Simulation summary

Q: What does GGA-PBEsol give for tetragonal Mn4Fe2AlPb (space group I4/mmm)?
A: The ΔE_f is 0.25 eV per atom.

Task: estimate the r²SCAN result for CuSnAsSe (space group R3m).
Answer: ΔE_f -0.23 eV per atom

Q: What does HSE give for MnRuPtAl (space group F-43m)?
A: The ΔE_f is -0.80 eV per atom.

Task: estimate the r²SCAN result for triclinic RbSbCl3F (space group P1).
Answer: ΔE_f -1.77 eV per atom

Task: estimate the GGA-PBEsol result for Li5AuO2Te (space group P4/mmm).
Answer: ΔE_f -1.28 eV per atom

Task: estimate the r²SCAN result for triclinic Ca2Ga2Al2Se3S5 (space group P1).
Answer: ΔE_f -1.37 eV per atom

Task: estimate the r²SCAN result for TiCu3 (space group P4/mmm) (remark: doubtful).
Answer: ΔE_f 0.12 eV per atom

Task: estimate the GGA-PBEsol result for triclinic Pd2P4S5O7 (space group P1).
Answer: ΔE_f -1.13 eV per atom

Q: What does HSE give for tetragonal Pt4Cu (space group I4/mmm)?
A: The ΔE_f is -0.07 eV per atom.

Q: What does PET-OMat-S (machine-learned potential) give for rhombohedral NiAuAg2 (space group R3m)?
A: The ΔE_f is 0.11 eV per atom.

Task: estimate the optB88-vdW result for orthorhombic TaVGa (space group Imma) (remark: doubtful: it includes the strain energy of another functional's geometry).
Answer: ΔE_f -0.18 eV per atom

Task: estimate the PET-OMat-S (machine-learned potential) result for monoclinic Sr2Mg2Au2Si3Ge (space group C2).
Answer: ΔE_f -0.50 eV per atom

Task: estimate the GGA-PBEsol result for tetragonal TiIr2Al (space group I4/mmm).
Answer: ΔE_f -0.97 eV per atom

Q: What does OFR2 give for tetragonal CaHf2Pt3 (space group P4/mmm) (remark: doubtful: it includes the strain energy of another functional's geometry)?
A: The ΔE_f is -1.03 eV per atom.

Q: What does r²SCAN give for In2C3N6 (space group C2/m)?
A: The ΔE_f is 0.05 eV per atom.

Q: What does WC give for orthorhombic Ti3HfC3N (space group Amm2) (remark: doubtful: it includes the strain energy of another functional's geometry)?
A: The ΔE_f is -1.29 eV per atom.

Q: What does GGA-PBEsol give for tetragonal Sr3ZnN2O (space group P4/mmm)?
A: The ΔE_f is -1.28 eV per atom.

Task: estimate the GGA-PBEsol result for monoclinic Fr2Na3I3Cl2 (space group Cm).
Answer: ΔE_f -1.62 eV per atom

Q: What does GGA-PBEsol give for orthorhombic Ca2Ru4Ge2AsP (space group Amm2)?
A: The ΔE_f is -0.69 eV per atom.

Q: What does HSE give for orthorhombic Cd3SnS2Se2 (space group Cmmm)?
A: The ΔE_f is -0.54 eV per atom.

Q: What does r²SCAN give for hexagonal Ru2Mo3N5 (space group P-6m2)?
A: The ΔE_f is 0.01 eV per atom.

Q: What does GGA-PBEsol give for tetragonal Ca4Cu4Sb3As (space group I4mm)?
A: The ΔE_f is -0.68 eV per atom.

Q: What does HSE give for orthorhombic V5Ge (space group Cmmm) (remark: doubtful: it includes the strain energy of another functional's geometry)?
A: The ΔE_f is -0.29 eV per atom.

Task: estimate the MACE-MPA-0 (machine-learned potential) result for cubic Cs2LiSb (space group F-43m).
Answer: ΔE_f -0.25 eV per atom

Q: What does r²SCAN give for trigonal Ti3Nb3Al2C4 (space group P3m1)?
A: The ΔE_f is -0.83 eV per atom.

Q: What does BLYP give for cubic TiPtCu4 (space group F-43m) (remark: doubtful: it includes the strain energy of another functional's geometry)?
A: The ΔE_f is -0.20 eV per atom.

Q: What does mBEEF give for trigonal NbMoGe2 (space group P3m1) (remark: doubtful: it includes the strain energy of another functional's geometry)?
A: The ΔE_f is -0.16 eV per atom.

Q: What does r²SCAN give for orthorhombic Ti2Al5Ag (space group Amm2)?
A: The ΔE_f is -0.31 eV per atom.

In the lab, BeF2 (phase not stated) shows a formation enthalpy of -1027.4 kJ/mol (298 K).
Task: estimate the LAK result for tetragonal BeF2 (space group I-42d) (remark: doubtful: it includes the strain energy of another functional's geometry).
Answer: ΔE_f -3.52 eV per atom

Task: estimate the r2SCAN+D4 result for trigonal Hg2Zn4S3Se3 (space group P3m1) (remark: doubtful: it includes the strain energy of another functional's geometry).
Answer: ΔE_f -0.66 eV per atom

Q: What does r2SCAN+SOC give for tetragonal V3AgCu (space group I4mm)?
A: The ΔE_f is 0.11 eV per atom.

Task: estimate the LDA result for orthorhombic Cd3Hg3SeTe5 (space group Pmm2) (remark: doubtful: it includes the strain energy of another functional's geometry).
Answer: ΔE_f -0.25 eV per atom